Calculated properties

4H-SiC (space group P6_3mc, #186), boron–beryllium defect pair (B(C)–Be(Si)), 4H polytype, charge 0, spin 1/2, on the hexagonal site of Si and the quasi-cubic site of C, about Cs symmetry, nucleus: C with 4 Si at 1.89 to 1.90 Å, 2.95 Å from the atom with the most spin, mean of 2 alike
functional: PBEsol on HSE06 geometries
remark: this charge is never the stable one; probably depends on the cell's size
isotropic ¹³C hyperfine coupling a: 2.91 MHz
axial ¹³C hyperfine coupling b (A∥ = a + 2b): 2.90 MHz
net spin on the atom (in its Voronoi cell): 0.026 electrons